Computed values

Q: What does r2SCAN meta-GGA give for monoclinic CdHg11S12 in Pm?
A: The computed band gap is 0.00 eV.

Task: estimate the PBEsol+DMFT result for the (110) surface of Fe3AlSi2 in P4/mmm (5.8 Å film).
Answer: maximum long-time d-shell magnetic moment in the paramagnetic phase 1.039 μ_B, largest unscreened (instantaneous) d-shell local moment 1.948 μ_B and quasi-particle mass in units of the bare band mass 1.957

Q: What does r2SCAN meta-GGA give for a (010) slab of monoclinic ordered Cd0.25Zn0.75S0.5Se0.5 in Cm (9.9 Å film)?
A: The VBM depth below vacuum is 6.09 eV.

Task: estimate the HSE06 hybrid DFT result for a (001)-oriented slab of Fe4Co3 (about 10 Å thick ({100} on the underlying cubic axes), with Mn for the outermost Fe).
Answer: total magnetic moment per atom 2.72 Bohr magnetons per atom

Task: estimate the LAK result for a neutral Cd vacancy (site 2 of 2) in trigonal Cd2HgS3 in P3m1 (24-atom cell, from the pure elements) (remark: doubtful: it includes the strain energy of another functional's geometry).
Answer: E_form 4.48 eV

Q: What does HSE06 hybrid DFT give for the (11-20) surface of MgAu2AgAl2 in P-3m1 (9.0 Å film)?
A: The computed band gap is 0.00 eV.

Q: What does DFT (PBEsol) give for a (0001)-oriented slab of Rh2Co (about 13 Å thick ({111} on the underlying cubic axes), with Ag for the outermost Rh)?
A: The ⟨dNN⟩ is 2.540 Å, the distance between the outermost atomic planes is 10.83 Å and the distance from a substituent to the closest unsubstituted atom of the slab is 2.861 Å.

Q: What does DFT (PBEsol) give for a neutral vanadium vacancy in cubic RbVN2 in Fd-3m (32-atom cell) (remark: doubtful)?
A: The total magnetic moment per cell is 0.331 μ_B and the maximum site-projected spin moment is 0.037 μ_B.

Task: estimate the HSE06 hybrid DFT result for a (001) slab of monoclinic Y4RhNi in C2/c (10.1 Å film).
Answer: electron work function 2.92 eV

Task: estimate the DFT (PBEsol) result for tetragonal SrCaZnN2 in I4mm.
Answer: C44 24.43 GPa, νH 0.278, vL (polycrystal) 5.565 km s⁻¹, polycrystalline transverse sound velocity 3.085 km s⁻¹ and θD from elastic constants 396.5 K

Task: estimate the BEEF-vdW result for a (10-10) slab of hexagonal ZrAuIn in P-62m (12.4 Å film).
Answer: electron work function 4.11 eV

Task: estimate the r2SCAN meta-GGA result for a (110)-oriented slab of Ba2AuSb (about 12 Å thick (on the ordered crystal's own axes), with P for the outermost Sb).
Answer: VBM depth below vacuum 2.93 eV

Measurements on ZrO2 (phase not stated) find a density of 6000 kg/m³, or 6 g/cm³ (engineering ceramic).
Task: estimate the HSE06 hybrid DFT result for ZrO2 in P4/nbm.
Answer: cell length a 5.109 Å, c-axis length 5.075 Å, crystallographic density Dx 6.178 g/cm3, ⟨dNN⟩ 2.076 Å and mean bond length at the Zr site for 4-fold coordination 2.127 Å

Task: estimate the PET-OMat-S (machine-learned potential) result for tetragonal ZrNi2Ge3 in I4/mmm.
Answer: C44 63.54 GPa, νH 0.299, vL (polycrystal) 5.277 km s⁻¹, polycrystalline transverse sound velocity 2.825 km s⁻¹ and θD from elastic constants 375.4 K

Q: What does r²SCAN+D3(BJ) give for In2SeS in P63mc?
A: The conduction-band effective mass is 0.15 m_0.

Q: What does v2-sregTM give for rhombohedral CuAgRhI6 in R3?
A: The average DOS within approximately ±0.4 eV of the Fermi level is 0.787 states/eV per atom.